DFT results

PBEsol ΔSCF on r²SCAN+rVV10 geometries gives a surface Ir atom (bonded to H and 9 Ir, and to B of the adsorbate; 0.1 Å above the adsorbate-free surface's top heavy atom; one of 3 alike) beside intact adsorbed BH3 on clean Ir(111) surface (coverage 0.98 per nm²) (remark: its lab check passed, but had no case like this; at best metastable, as a reacted form is lower) a BE(Ir 4f7/2) relative to the Fermi edge with single-line experimental calibration of 60.65 eV and an Ir 4f7/2 binding energy shift relative to the substrate peak of -0.15 eV.